Simulation summary

| Compound | Space group | System | Theory | Remark | Result | measured |
|---|---|---|---|---|---|---|
| orthorhombic ordered Zr0.5Ti0.5Si2 | Pmmn | - | LDA | - | ΔE_f -0.71 eV per atom | - |
| t-ZrO2(100) surface | - | 9.0 Å thick film | HSE06@PBE | - | E_vac − E_CBM 1.38 eV | ZrO2 (phase not stated): electron affinity 2.4 eV |
| ordered Cd0.5Hg0.5Te | - | slab model of the (11-20) surface, roughly 7 Å in thickness, corresponding to a {110} face of the cubic parent | PBE | - | calculated E_g 0.99 eV | - |
| RuNiSi2 | P4/mmm | Ir substituting for Ru, 1 in 8 | PBEsol | - | substitution energy E_sub 0.42 eV | - |
| Bi2Te2Se | - | sheet | HSE06 | doubtful | ionisation energy 6.34 eV | - |
| monoclinic tantalum molybdenum carbide Ta5MoC6(100) surface | C2/m | 9.4 Å thick film | PBEsol | - | mean NN distance 2.144 Å; vertical distance between the film's topmost and bottommost nuclei 8.008 Å; smallest interatomic separation 2.083 Å | - |
| monoclinic Sn2GeSiO8 | P2/m | - | PBE | - | S-wave velocity of the polycrystalline material 4.244 km/s; Debye temperature from elastic constants 639.0 K | - |
| orthorhombic tantalum tungsten molybdenum silicide TaWMo2Si8(010) surface | Cmm2 | 3.9 Å thick film | revPBE | - | E_vac − E_F 4.33 eV | - |
| monoclinic lithium aluminum gallium oxide Li3Al2GaO6 | C2/m | - | MACE-MPA-0 (machine-learned potential) | - | S-wave velocity of the polycrystalline material 4.973 km/s; Debye temperature from elastic constants 801.8 K | - |
| palladium sulfide PdS2 | - | neutral Pd vacancy defect (v_Pd) in a sheet, 24 atoms/cell | PBEsol | - | calculated maximum gap around the Fermi energy 0.838 eV; calculated energy gap between occupied and unoccupied states 0.015 eV | - |
| tau-boride Ti3Co20B6 | - | neutral Co self-interstitial (Co_i), 29 atoms/cell | PBE | - | largest atomic shift in the host crystal 0.109 Å | - |
| orthorhombic NbWCN | Pmm2 | neutral W vacancy defect (v_W), 32 atoms/cell | PW91 | - | density of states N(E) averaged over approximately E_F ± 0.4 eV 0.284 states/eV per atom | - |
| AlGa3N4 | Cm | (010) surface, 4.7 Å film | PBEsol | - | ionisation energy 5.58 eV | - |
| trigonal strontium bismuth oxide SrBi2O6(11-20) surface | P-31m | 5.6 Å thick film | HSE06 | - | calculated E_g 2.42 eV | bulk SrBi2O6 (P-31m): optical gap 2.0 eV (diffuse reflectance) |
| monoclinic IrCS4(010) surface | P21/c | 11.3 Å thick film | WC | - | density of states N(E) averaged over approximately E_F ± 0.2 eV 0.213 states/eV per atom | - |
| rhombohedral ordered Mg0.8Zn0.2O | R-3m | Cd substituting for Mg (Cd_Mg) (site 2 of 2), 1 out of 16 | LDA | - | calculated maximum gap around the Fermi energy 2.708 eV; calculated energy gap between occupied and unoccupied states 2.708 eV | - |